Computed values

## CoNiH2 (No. 123)
r2SCAN results
remark: doubtful: it includes the strain energy of another functional's geometry
energy of mixing ΔE_mix (reference states: NiH and CoH, both in space group Fm-3m): 41.40 meV atom⁻¹